Calculated properties

pseudomorphic Rh on Fe(100)
functional: r2SCAN+rVV10
epitaxial strain vs. relaxed fcc (100) of the film material (tension > 0): 6.6 %

epitaxial Al film lattice-matched in plane to the bare MgO(100) substrate
functional: r2SCAN+rVV10
epitaxial strain vs. relaxed fcc (100) of the film material (tension > 0): 5.2 %

Ir(100) substrate with a pseudomorphic Re coating
functional: r2SCAN+rVV10
misfit strain ε_m, fcc (100) reference at equal volume per atom (tensile positive): -1.2 %

epitaxial Ti film lattice-matched in plane to the bare TiN(100) substrate
functional: r2SCAN+rVV10
misfit strain ε_m, fcc (100) reference at equal volume per atom (tensile positive): 3.1 %

coherently strained Ru film on clean Ti-terminated TiN(111)
functional: r2SCAN+rVV10
in-plane biaxial strain relative to the film's own bulk hcp (0001) (positive = tensile): 10.8 %

epitaxial Mg film lattice-matched in plane to the bare MgO(100) substrate
functional: r2SCAN+rVV10
misfit strain ε_m, fcc (100) reference at equal volume per atom (tensile positive): -6.3 %

pseudomorphic Pb on W(100)
functional: r2SCAN+rVV10
epitaxial strain vs. relaxed fcc (100) of the film material (tension > 0): -9.7 %

coherently strained Ir film on clean Ti-terminated TiN(111)
functional: r2SCAN+rVV10
epitaxial strain vs. relaxed fcc (111) of the film material (tension > 0): 10.2 %

pseudomorphic Ru on V(100)
functional: r2SCAN+rVV10
film strain from lattice misfit, bcc (100) at the same volume per atom as the unstrained state (positive for tension): -0.6 %

Re(0001) substrate with a pseudomorphic Ru coating
functional: r2SCAN+rVV10
in-plane biaxial strain relative to the film's own bulk hcp (0001) (positive = tensile): 2.0 %

pseudomorphic Co on Pt(110)
functional: r2SCAN+rVV10
misfit strain ε_m, fcc (110) reference at equal volume per atom (tensile positive): 12.8 %

pseudomorphic Ag film on the bare cubic TaN(100) surface
functional: r2SCAN+rVV10
epitaxial strain vs. relaxed fcc (100) of the film material (tension > 0): 7.6 %
film strain from lattice misfit, bcc (100) at the same volume per atom as the unstrained state (positive for tension): -4.1 %